Q: What does r2SCAN give for triclinic Sn2Si3C2Ge3 [P1, no. 1]?
A: The DOS near EF (about ±0.4 eV) is 0.086 states/eV per atom.

Q: What does PBE give for a neutral P vacancy in Al4PBi2Sb [P3m1] (32-atom cell)?
A: The DOS near EF (about ±0.4 eV) is 0.188 states/eV per atom.

Task: estimate the r2SCAN+D3(BJ) result for a neutral He interstitial in Nb2WMoSe8 [Pmm2] (24-atom cell).
Answer: DOS near EF (about ±0.4 eV) 0.407 states/eV per atom

Task: estimate the PBE result for C_N (site 2 of 3) in trigonal Ti5NbN6 [P-3m1, no. 164] (16.7% C).
Answer: DOS near EF (about ±0.4 eV) 0.404 states/eV per atom